First-principles data

| Crystal | Case | Theory | Remark | Result |
|---|---|---|---|---|
| amorphous Ga-Zn-O with Ga:Zn = 5:1 | O atom (bonded to 3 Ga; 2.84 Å from the defect) at interstitial H (charge -1; as H on metal; nearest metals Ga at 1.6 Å, Zn at 2.2 Å, Zn at 2.8 Å, Ga at 2.9 Å and Ga at 3.0 Å) | r²SCAN | not checked against measurements; a learned potential made the glass; usually not the lowest form at this charge; without the cell's charged background, about 0.2 eV higher per unit of positive charge; with the core hole its sign may differ | initial-state O 1s core-level binding energy shift relative to the O average in the defect-free film 0.36 eV; initial-state ΔBE(O 1s) vs. the same atom without the defect 0.02 eV |
| amorphous In-Ga-O with In:Ga = 1:1 | In atom (neighbours O at 2.07, 2.07, 2.10 and 2.19 Å; H at 1.90 Å; nearest metal Ga at 3.29 Å; 1.9 Å from the defect) at an O vacancy holding two H (charge 0; as two H on metals; the missing O was bonded to 3 In and 1 Ga; nearest metals In at 1.9 Å, In at 2.1 Å, Ga at 2.4 Å, In at 2.5 Å and In at 3.9 Å) | r²SCAN | such values missed their lab check, which had only other elements; a learned potential made the glass; the sign means little, as η is near 1 | ¹¹⁵In quadrupolar coupling constant C_Q -173 MHz; electric field gradient asymmetry parameter 0.95 |